DFT results

crystal & space group & case & theory & mean outward shift of the defect site's first shell of neighbours [Å] & largest shift of a host atom [Å] \\
\hline
PtPdSi2 & Pmc21 & neutral Pd-on-Si antisite (next to 4 Pd, 2 Pt and 2 Si), 32-atom cell & GGA-PBE & 0.074 & 0.289 \\
BiCuSeO & P4/nmm, no. 129 & neutral Cu vacancy, 32-atom cell & GGA-PBE & -0.022 & 0.068 \\
Pt₃PdSi₄ & Pm, no. 6 & neutral Si vacancy (site 1 of 4), 32-atom cell & GGA-PBE & 0.005 & 0.129 \\
Cu₃Al₅ & Pmm2, no. 25 & neutral Al on the Cu site (site 1 of 2), 32-atom cell & GGA-PBE & 0.033 & 0.163 \\
Zr₂HfSiO₈ & Cmmm, no. 65 & neutral Zr on the Hf site, 48-atom cell & GGA-PBE & 0.010 & 0.015 \\
Ga4AlAs5 & Cm & neutral As vacancy (site 3 of 5), 30-atom cell & LDA & -0.298 & 0.352 \\
W₃MoSe₇Te & Cm, no. 8 & neutral Mo on the Se site (site 3 of 7), 24-atom cell & rVV10 & -0.098 & 0.112 \\
NbWS₂Se₂ & P3m1, no. 156 & neutral S vacancy (next to 3 W), 24-atom cell & PBE+D3(BJ) & -0.036 & 0.041 \\
InGa₃S₄ & P3m1, no. 156 & neutral S vacancy (site 4 of 4), 32-atom cell & r2SCAN+D3(BJ) & -0.138 & 0.139 \\
CdZnTe2 & P-4m2 & neutral Zn vacancy, 32-atom cell & GGA-PBEsol & -0.190 & 0.198 \\
Ni₆In₂BiSb & P2, no. 3 & neutral Ni vacancy (next to 2 Bi, 3 In, 5 Ni and 1 Sb), 30-atom cell & GGA-PBEsol & 0.011 & 0.151 \\
CdCu₃S₄ & P3m1, no. 156 & neutral Cu vacancy (site 2 of 3), 32-atom cell & GGA-PBEsol & 0.092 & 0.182 \\
GeBi2Te4 & R-3m & neutral Te vacancy (3-fold site), 28-atom cell & rVV10 & -0.179 & 0.421 \\
In₃GaP₂As₂ & Pm, no. 6 & neutral In on the Ga site, 32-atom cell & GGA-PBEsol & 0.136 & 0.149 \\
GaAlAsSb & Pm, no. 6 & neutral Al vacancy (site 2 of 4), 32-atom cell & GGA-PBEsol & -0.328 & 0.376 \\
Al7Te10 & R32 & neutral Al vacancy (site 1 of 3), 34-atom cell & GGA-PBEsol & -0.181 & 1.343 \\